We ran DFT (r2SCAN) on EuRh2B2N (I4/mmm) and found that its magnetization M is 1.11 Bohr magnetons per atom.